First-principles data

near-interface Al-O bond in amorphous Al2O3/SnO(001), 0.4 Å into the amorphous Al2O3 from interface 1, total charge 0, reaction: Al-O + H2 → Al-H + H-O by RPBE (remark: one path at one site in one model; an end point may not be fully relaxed; may include a change elsewhere in the stack; the products have a lower arrangement; not checked against measurements) => final-state energy relative to the isolated neutral site and gas-phase H2 1.82 eV
a regular Si-O bond near the interface of SiO2 on relaxed Si0.25Ge0.75(001), 0.4 Å into the Si0.25Ge0.75 from interface 1, total charge 0, reaction: Si-O + H2 → Si-H + H-O by RPBE (remark: one path at one site in one model; the products have a lower arrangement; not checked against measurements) => final-state energy relative to the isolated neutral site and gas-phase H2 1.72 eV